First-principles data

Compound & Case & Method & Remark & Result \\
\hline
(010)-oriented NiSi (Pnma axes, b shortest) with 0.9 bromine atoms per square nanometer adsorbed on its previously bare surface & reaction HBr(g) → Br(surface) + 1/2 H2(g), simulation cell with a 1.13 nm² cross-section parallel to the surface & rev-vdW-DF2//r2SCAN+rVV10 & not checked against measurements; the starting surface has a lower form & mean differential reaction energy over the range from zero to this coverage -1.55 eV \\
initially bare bixbyite In₂O₃(111) surface at an adsorbed HBr coverage of 10.1 nm⁻² & reaction HBr(g) → HBr(surface, split or whole), simulation cell with a 1.78 nm² cross-section parallel to the surface & rev-vdW-DF2//r2SCAN+rVV10 & not checked against measurements; a rebuilt layer, which a real surface needn't reach & mean differential reaction energy over the range from zero to this coverage -1.33 eV; coverage-averaged reaction energy, 6.8 nm⁻² → this coverage -0.74 eV \\
initially bare Si0.5Ge0.5(100), with buckled dimers (p(2×2)), after adsorbing 4.9 HF per nm² & reaction HF(g) → HF(surface, split or whole), simulation cell with a 1.23 nm² cross-section parallel to the surface & rev-vdW-DF2//r2SCAN+rVV10 & r2SCAN+rVV10 missed its lab check on metals; a rebuilt layer, which a real surface needn't reach; one random arrangement of the alloy & mean differential reaction energy over the range from zero to this coverage -2.06 eV; coverage-averaged reaction energy, 3.3 nm⁻² → this coverage -1.53 eV \\
initially bare W(110), after adsorbing 1.2 Cl per nm² & reaction HCl(g) → Cl(surface) + 1/2 H2(g), 0.85 nm² cell & rev-vdW-DF2//r2SCAN+rVV10 & r2SCAN+rVV10 missed its lab check & mean differential reaction energy over the range from zero to this coverage -1.96 eV \\
Si(100)-(2×1) with one OH and one H on each dimer, all OH on the same side of the dimer row, after replacing 3.4 OH per nm² by F & reaction OH(surface) + HF(g) → F(surface) + H2O(g), simulation cell with a 1.18 nm² cross-section parallel to the surface & HSE06//r2SCAN+rVV10 & r2SCAN+rVV10 missed its lab check on metals & mean differential reaction energy over the range from zero to this coverage -0.37 eV; coverage-averaged reaction energy, 2.5 nm⁻² → this coverage -0.38 eV \\
hydroxylated α-Al2O3(0001), with 15.3 bridging OH per nm², after replacing 10.2 OH per nm² by F & reaction OH(surface) + HF(g) → F(surface) + H2O(g), 1.37 nm² cell & rev-vdW-DF2//r2SCAN+rVV10 & not checked against measurements & mean differential reaction energy over the range from zero to this coverage -0.51 eV; coverage-averaged reaction energy, 5.1 nm⁻² → this coverage -0.37 eV \\
Cu(100) surface carrying 15.8 adsorbed hydrogen atoms per nm², with no termination before adsorption & reaction H(g) → H(surface), simulation cell with a 1.01 nm² cross-section parallel to the surface & RPBE//r2SCAN+rVV10 & r2SCAN+rVV10 missed its lab check; a rebuilt layer, which a real surface needn't reach & mean differential reaction energy over the range from zero to this coverage -2.22 eV \\
NH₂/NH-terminated a-Si₃N₄ after NH₂ → Cl exchange at 1.7 sites/nm² (rearranged structure) & reaction NH2(surface) + 1/2 Cl2(g) → Cl(surface) + 1/2 N2(g) + H2(g), simulation cell with a 1.16 nm² cross-section parallel to the surface & RPBE//r2SCAN+rVV10 & not checked against measurements; its edge-sharing tetrahedra may be unusually reactive; one patch of a glass that a learned potential made & mean differential reaction energy over the range from zero to this coverage -0.61 eV \\
GaAs(110) surface carrying 3.0 adsorbed chlorine atoms per nm², with no adsorbates beforehand & reaction Cl(g) → Cl(surface), simulation cell with a 1.35 nm² cross-section parallel to the surface & HSE06//r2SCAN+rVV10 & r2SCAN+rVV10 missed its lab check on metals; a rebuilt layer, which a real surface needn't reach & mean differential reaction energy over the range from zero to this coverage -2.91 eV \\
hydroxylated (0001) surface of wurtzite ZnO with 5.6 nm⁻² bridging OH, after Cl-for-OH exchange of 5.5 nm⁻² & reaction OH(surface) + 1/2 Cl2(g) → Cl(surface) + 1/2 O2(g) + 1/2 H2(g), simulation cell with a 1.08 nm² cross-section parallel to the surface & HSE06//r2SCAN+rVV10 & not checked against measurements; the polar slab has an unscreened field & mean differential reaction energy over the range from zero to this coverage 0.69 eV \\
initially bare (110)-oriented InP after a surface uptake of 8.2 × 10¹⁴ HBr/cm² & reaction HBr(g) → HBr(surface, split or whole), simulation cell with a 1.47 nm² cross-section parallel to the surface & (RPA+rSE)@PBEsol//r2SCAN+rVV10 & r2SCAN+rVV10 missed its lab check on metals; a rebuilt layer, which a real surface needn't reach & mean differential reaction energy over the range from zero to this coverage -1.36 eV \\
originally adsorbate-free amorphous InGaZnO₄ following oxygen-to-fluorine exchange (7.7 O removed per nm², 2 F added per O removed) & reaction O(surface) + F2(g) → 2 F(surface) + 1/2 O2(g), simulation cell with a 1.16 nm² cross-section parallel to the surface & r2SCAN+rVV10 & not checked against measurements; a rebuilt layer, which a real surface needn't reach; one patch of a glass that a learned potential made & mean differential reaction energy over the range from zero to this coverage -4.95 eV \\